First-principles data

Crystal  System  Method  Remark  ΔE_ads for the molecularly adsorbed state (negative = stable) [eV]
bare W(110)  HfI4 adsorbed on a full inhibitor layer of pyridine (bound by pyridine → C5H4N* + ½ H2; 4.7 per nm²), 1.48 nm² cell  r2SCAN+rVV10  not checked against measurements  -0.49
amorphous HfO2 with 6.7×10¹⁴ OH/cm²  H2 adsorbed on a full inhibitor layer of (dimethylamino)trimethylsilane (bound by SiMe3(NMe2) + H* → SiC3H9* + C2H7N; 2.5 per nm²), 1.19 nm² cell  HSE06-D3(BJ)//r2SCAN+rVV10  r2SCAN+rVV10 missed its lab check on layers' densities and losses; one patch of a glass that a learned potential made  -0.15